{"compound": "gas-phase conversion of MoCl3I2 to MoCl2I3 via protonolysis by HI with release of HCl", "method": "ωB97X-D3(BJ)", "S(TS) − S(separated reactants) at 298 K and 1 bar on the doublet spin surface [J/(mol K)]": -155.6, "ΔZPVE from the separated reactants to the doublet TS [kJ/mol]": -2.1}
{"compound": "gas-phase protolysis NbH3Cp2 + HCOOH → NbH3(HCOO)Cp + CpH", "method": "ωB97X-D3(BJ)", "activation entropy ΔS‡ at 298 K and 1 bar for the singlet pathway from isolated reactants [J/(mol K)]": -149.1, "ZPVE term in the enthalpy barrier for the singlet channel with respect to infinitely separated reactants [kJ/mol]": -12.6}
{"compound": "gas-phase reaction MoCp2 + Si(OH)2(OSiH3)2 → MoH(OSi(OH)(OSiH3)2)Cp2", "system": "second reactant: a molecular model of a geminal silanol; surface modeled: silica", "method": "ωB97X-D3(BJ)", "activation entropy ΔS‡ at 298 K and 1 bar for the singlet pathway from isolated reactants [J/(mol K)]": -224.8, "ZPVE term in the enthalpy barrier for the singlet channel with respect to infinitely separated reactants [kJ/mol]": 0.7}
{"compound": "gas-phase abstraction channel Cu(iPr-amd) + NH2 → Cu(CH3CH(CH3)NC(CH3)NC(CH3)CH3) + NH3", "system": "iPr-amd: N,N'-diisopropylacetamidinate", "method": "ωB97X-D3(BJ)", "S(TS) − S(separated reactants) at 298 K and 1 bar on the doublet spin surface [J/(mol K)]": -162.1, "ΔZPVE from the separated reactants to the doublet TS [kJ/mol]": 5.5}
{"compound": "the gas-phase ligand exchange Mo(C2H5)Cl3 + Zn(C2H5)2 → Mo(C2H5)2Cl2 + Zn(C2H5)Cl", "method": "ωB97X-D3(BJ)", "activation entropy ΔS‡ at 298 K and 1 bar (triplet pathway, relative to isolated reactants) [J/(mol K)]": -214.9, "ΔZPVE from separated reactants to the transition state on the triplet PES [kJ/mol]": 3.1}
{"compound": "gas-phase conversion of TiBr3F to TiBr2F2 via protonolysis by HF with release of HBr", "method": "ωB97X-D3(BJ)", "activation entropy ΔS‡ at 298 K and 1 bar for the singlet pathway from isolated reactants [J/(mol K)]": -139.8, "ZPVE term in the enthalpy barrier for the singlet channel with respect to infinitely separated reactants [kJ/mol]": -5.2}
{"compound": "gas-phase ligand metathesis Ir(hfac)(CO)2 + Al(CH3)3 → Ir(CH3)(CO)2 + Al(hfac)(CH3)2", "system": "hfac: hexafluoroacetylacetonate", "method": "ωB97X-D3(BJ)", "activation entropy ΔS‡ at 298 K and 1 bar for the singlet pathway from isolated reactants [J/(mol K)]": -198.1, "ZPVE term in the enthalpy barrier for the singlet channel with respect to infinitely separated reactants [kJ/mol]": 4.6}
{"compound": "gas-phase ligand exchange Hf(N(CH3)2)3Cp + AlCl3 → Hf(N(CH3)2)3Cl + AlCpCl2", "method": "ωB97X-D3(BJ)", "activation entropy ΔS‡ at 298 K and 1 bar for the singlet pathway from isolated reactants [J/(mol K)]": -235.5, "ZPVE term in the enthalpy barrier for the singlet channel with respect to infinitely separated reactants [kJ/mol]": 12.9}
{"compound": "gas-phase conversion of B(CH3)3 to BBr(CH3)2 via protonolysis by HBr with release of CH4", "method": "ωB97X-D3(BJ)", "activation entropy ΔS‡ at 298 K and 1 bar for the singlet pathway from isolated reactants [J/(mol K)]": -156.3, "ZPVE term in the enthalpy barrier for the singlet channel with respect to infinitely separated reactants [kJ/mol]": 7.7}
{"compound": "gas-phase conversion of SiBr2(NH2)2 to SiBr(NH2)3 via protonolysis by NH3 with release of HBr", "method": "ωB97X-D3(BJ)", "activation entropy ΔS‡ at 298 K and 1 bar for the singlet pathway from isolated reactants [J/(mol K)]": -157.8, "ZPVE term in the enthalpy barrier for the singlet channel with respect to infinitely separated reactants [kJ/mol]": -3.3}
{"compound": "the gas-phase oxidative addition IrCp + NH3 → IrH(NH2)Cp", "method": "ωB97X-D3(BJ)", "activation entropy ΔS‡ at 298 K and 1 bar (triplet pathway, relative to isolated reactants) [J/(mol K)]": -152.5, "ΔZPVE from separated reactants to the transition state on the triplet PES [kJ/mol]": -3.1}
{"compound": "gas-phase conversion of Ti(OH)3Cl to Ti(OH)4 via protonolysis by H2O with release of HCl", "method": "ωB97X-D3(BJ)", "activation entropy ΔS‡ at 298 K and 1 bar for the singlet pathway from isolated reactants [J/(mol K)]": -153.6, "ZPVE term in the enthalpy barrier for the singlet channel with respect to infinitely separated reactants [kJ/mol]": -2.7}
{"compound": "bimolecular gas-phase exchange SiH2(OCH3)2 + BH3 → SiH3OCH3 + BH2OCH3", "method": "ωB97X-D3(BJ)", "activation entropy ΔS‡ at 298 K and 1 bar for the singlet pathway from isolated reactants [J/(mol K)]": -163.8, "ZPVE term in the enthalpy barrier for the singlet channel with respect to infinitely separated reactants [kJ/mol]": 16.5}
{"compound": "gas-phase conversion of Si(CH3)(OH)3 to Si(OH)4 via protonolysis by H2O with release of CH4", "method": "ωB97X-D3(BJ)", "activation entropy ΔS‡ at 298 K and 1 bar for the singlet pathway from isolated reactants [J/(mol K)]": -183.5, "ZPVE term in the enthalpy barrier for the singlet channel with respect to infinitely separated reactants [kJ/mol]": 6.3}
{"compound": "the gas-phase addition WOF4 + SiCl(CH3)3 → W(Si(CH3)3(O))ClF4", "method": "ωB97X-D3(BJ)", "activation entropy ΔS‡ at 298 K and 1 bar for the singlet pathway from isolated reactants [J/(mol K)]": -179.7, "ZPVE term in the enthalpy barrier for the singlet channel with respect to infinitely separated reactants [kJ/mol]": 3.6}
{"compound": "the gas-phase oxidative addition Ni(CO)3 + H2S → NiH(SH)(CO)3", "method": "ωB97X-D3(BJ)", "activation entropy ΔS‡ at 298 K and 1 bar for the singlet pathway from isolated reactants [J/(mol K)]": -135.3, "ZPVE term in the enthalpy barrier for the singlet channel with respect to infinitely separated reactants [kJ/mol]": 3.0}
{"compound": "the gas-phase oxygen transfer Ru(CH2CHCHCH2)(CO)2 + N2O → RuO(CH2CHCHCH2)(CO)2 + N2", "method": "ωB97X-D3(BJ)", "activation entropy ΔS‡ at 298 K and 1 bar for the singlet pathway from isolated reactants [J/(mol K)]": -139.5, "ZPVE term in the enthalpy barrier for the singlet channel with respect to infinitely separated reactants [kJ/mol]": -7.0}
{"compound": "the gas-phase abstraction Ru(cymene)(tmm) + CH3 → Ru(cyclo[C(CH(CH3)2)CHCHC(CH2)CHCH])(tmm) + CH4", "system": "cymene: p-cymene, tmm: trimethylenemethane", "method": "ωB97X-D3(BJ)", "S(TS) − S(separated reactants) at 298 K and 1 bar on the doublet spin surface [J/(mol K)]": -147.0, "ΔZPVE from the separated reactants to the doublet TS [kJ/mol]": -2.0}
{"compound": "gas-phase reaction CoCp(CO) + Si(OH)3(Si(OH)3) → Co(Si(OH)3)2Cp(CO)", "system": "second reactant: a molecular model of an oxygen vacancy, which is an Si-Si bond; surface modeled: silica", "method": "ωB97X-D3(BJ)", "remark": "another of the model's groups binds in the highest saddle, which may lie too low; spin-contaminated", "activation entropy ΔS‡ at 298 K and 1 bar for the singlet pathway from isolated reactants [J/(mol K)]": -221.4, "ZPVE term in the enthalpy barrier for the singlet channel with respect to infinitely separated reactants [kJ/mol]": 6.6}
{"compound": "the gas-phase ligand exchange WCl6 + GeH4 → WHCl5 + GeH3Cl", "method": "ωB97X-D3(BJ)", "activation entropy ΔS‡ at 298 K and 1 bar for the singlet pathway from isolated reactants [J/(mol K)]": -129.6, "ZPVE term in the enthalpy barrier for the singlet channel with respect to infinitely separated reactants [kJ/mol]": 7.7}
{"compound": "gas-phase conversion of TiCl3I to TiCl2I2 via protonolysis by HI with release of HCl", "method": "ωB97X-D3(BJ)", "activation entropy ΔS‡ at 298 K and 1 bar for the singlet pathway from isolated reactants [J/(mol K)]": -141.8, "ZPVE term in the enthalpy barrier for the singlet channel with respect to infinitely separated reactants [kJ/mol]": -3.3}
{"compound": "gas-phase reaction AlMe2(NiPr2) → AlHMe2 + iPrN=CMe2", "method": "PBE0-D3(BJ)", "remark": "not checked against measurements; the saddle lies below the separated products", "one-step activation entropy at 298 K and 1 bar [J/(mol K)]": -2}